Computed values

ZrAl with an amorphous structure, melt-quenched by r2SCAN on PBEsol geometries (remark: a learned potential made the glass) -> density of states at the Fermi level 0.70 states/(eV atom), energy above the Cmcm crystal 0.209 eV/atom
the reaction SiCl2F2* → SiClF2* + Cl* on Si-terminated PtSi(011) (axes b < a < c) by optB88-vdW//rev-vdW-DF2 (remark: not checked against measurements) -> reaction energy (each species adsorbed separately) -1.29 eV